Q: What does RPBE//rev-vdW-DF2 give for SiCl4* → SiCl3* + Cl* on Si-terminated NiSi2(111) with 8.7 Cl nm⁻² preadsorbed (1.15 nm² cell) (remark: the barrier may be too high, as the path starts above the reactants' lowest state; the surface itself rearranges; the layer rearranges into a higher form than its reference, and a lower one may exist; the barrier may be too low, as DFT didn't follow the whole path)?
A: The transition-state energy relative to the gas-phase reactant is 4.07 eV.

Task: estimate the optB88-vdW//rev-vdW-DF2 result for the elementary step CH3CH2I* → CH2CH2I* + H* on Mo(110) precovered with 2.3 cyclopentadienyl groups per nm² (1.75 nm² cell) (remark: the same calculation in rev-vdW-DF2 missed its lab check on clean surfaces' barriers; any barrier to entering the layer is left out; the saddle is mainly another motion than the bond's breaking; further bonds break past the saddle; the top lies below the separated reactants or products).
Answer: transition-state energy relative to the gas-phase reactant -1.25 eV

Task: estimate the optB88-vdW//rev-vdW-DF2 result for the reaction MoF6* → MoF5* + F* on Si-terminated Mo3Si(110) precovered with 7.4 Cl per nm² (1.35 nm² cell) (remark: the same calculation in rev-vdW-DF2 missed its lab check on clean surfaces' barriers; the layer rearranges into a higher form than its reference, and a lower one may exist; any barrier to entering the layer is left out).
Answer: transition-state energy relative to the gas-phase reactant -0.88 eV

Task: estimate the r2SCAN+rVV10//rev-vdW-DF2 result for the reaction Co(tmeda)Cl2* → CoCl2* + tmeda* on Si-terminated CoSi2(111) precovered with 6.1 I per nm² (1.49 nm² cell, tmeda: tetramethylethylenediamine) (remark: the same calculation in rev-vdW-DF2 missed its lab check on clean surfaces' barriers; the layer rearranges into a higher form than its reference, and a lower one may exist; the search may have missed a lower arrangement of the layer; getting through the layer probably has a higher barrier; the top lies below the separated reactants or products).
Answer: transition-state energy relative to the gas-phase reactant -0.11 eV

Q: What does rev-vdW-DF2 give for the Si2Cl6* → 2 SiCl3* reaction on silicon-terminated NbSi2(10-12) carrying a 3.3 nm⁻² N(CH3)2 precoverage (1.53 nm² cell) (remark: this method missed its lab check on clean surfaces' barriers; the surface itself rearranges; the layer rearranges into a higher form than its reference, and a lower one may exist; the search may have missed a lower arrangement of the layer; a lower path, on which other bonds change too, may exist; only an estimate, as no saddle converged)?
A: The transition-state energy relative to the gas-phase reactant is 1.30 eV.

Q: What does RPBE//rev-vdW-DF2 give for the elementary step *SiF2I2 → *SiFI2 + *F on the Ni/Si-terminated (010) facet of NiSi in the cell setting with b < a < c (remark: the path may rise further; only an estimate, as no saddle converged)?
A: The transition-state energy relative to the gas-phase reactant is 0.72 eV.

Task: estimate the RPBE//rev-vdW-DF2 result for the reaction Ru(acac)2(CO)2* → Ru(CH3C(O)CHC(CH2)O)(acac)(CO)2* + H* on Ru(0001) precovered with 5.0 CH3 per nm² (1.59 nm² cell, acac: acetylacetonate) (remark: any barrier to entering the layer is left out).
Answer: transition-state energy relative to the gas-phase reactant 2.60 eV

Task: estimate the RPBE//rev-vdW-DF2 result for the reaction SiH4* → SiH3* + H* on Si-terminated tetragonal MoSi2(112) precovered with 3.6 (Cp) per nm² (1.65 nm² cell) (remark: the barrier may be too high, as the path starts above the reactants' lowest state; the layer rearranges into a higher form than its reference, and a lower one may exist; the search may have missed a lower arrangement of the layer).
Answer: transition-state energy relative to the gas-phase reactant 1.61 eV

Task: estimate the RPBE//rev-vdW-DF2 result for the reaction Ti(N(CH3)2)2Cl2* → Ti(N(CH3)2)Cl2* + N(CH3)2* on Al-terminated Al3Ti(110) precovered with 2.9 N(CH3)2 per nm² (1.4 nm² cell) (remark: the layer rearranges into a higher form than its reference, and a lower one may exist).
Answer: transition-state energy relative to the gas-phase reactant 3.37 eV and ΔE_a,app (covered − clean), with gas-phase reference states 3.01 eV

Task: estimate the rev-vdW-DF2 result for the fragmentation of adsorbed SiHCl3 into adsorbed SiHCl2 and one chlorine adatom on the Si-terminated (111) face of C54 TiSi2 precovered with titanium at an areal density of 17.6 atoms/nm² (1.36 nm² cell) (remark: this method missed its lab check on clean surfaces' barriers; the program warned about an electronic state; the path may rise further; only an estimate, as no saddle converged; a reactant or product has no intact minimum; further bonds break past the saddle).
Answer: transition-state energy relative to the gas-phase reactant -0.47 eV

Q: What does RPBE//rev-vdW-DF2 give for the reaction CoCp(CO)2* → Co(CO)2* + (Cp)* on Co/Si-terminated CoSi(100) precovered with 5.1 I per nm² (1.56 nm² cell) (remark: DFT didn't follow the whole path)?
A: The transition-state energy relative to the gas-phase reactant is 3.50 eV.

Task: estimate the r2SCAN+rVV10//rev-vdW-DF2 result for Co(CH2CHCH2)(CO)3* → Co(CH2CHCH)(CO)3* + H* on Co(0001) (remark: the same calculation in rev-vdW-DF2 missed its lab check; its magnetic state may differ from rev-vdW-DF2's; it probably has a faster way to split).
Answer: transition-state energy relative to the gas-phase reactant -1.97 eV

Q: What does rev-vdW-DF2 give for the reaction Rh(cod)(Cp)* → Rh(Cp)* + cod* on Rh(211) precovered with 7.9 O per nm² (1.78 nm² cell, cod: 1,5-cyclooctadiene) (remark: this method missed its lab check on clean surfaces' barriers; DFT didn't follow the whole path)?
A: The transition-state energy relative to the gas-phase reactant is -0.02 eV.

Task: estimate the RPBE//rev-vdW-DF2 result for the reaction IrF6* → IrF5* + F* on Al/Ir-terminated IrAl(110) precovered with 7.8 H per nm² (1.02 nm² cell) (remark: the layer rearranges into a higher form than its reference, and a lower one may exist).
Answer: transition-state energy relative to the gas-phase reactant -2.70 eV

Task: estimate the RPBE//rev-vdW-DF2 result for the reaction SiCl4* → SiCl3* + Cl* on Si-terminated PtSi(011) (axes b < a < c) precovered with 3.8 PF3 per nm² (1.58 nm² cell) (remark: the layer has a lower arrangement that the search missed; the barrier may be too high, as the path starts above the reactants' lowest state; the surface itself rearranges; the layer rearranges into a higher form than its reference, and a lower one may exist).
Answer: transition-state energy relative to the gas-phase reactant 2.44 eV

Q: What does optB88-vdW//rev-vdW-DF2 give for CH3CH2OH* → CH2CH2OH* + H* on Ir(111) already carrying 2.9 × 10¹⁴ PF3/cm² (1.03 nm² cell) (remark: the same calculation in rev-vdW-DF2 missed its lab check on clean surfaces' barriers; any barrier to entering the layer is left out)?
A: The transition-state energy relative to the gas-phase reactant is -0.19 eV.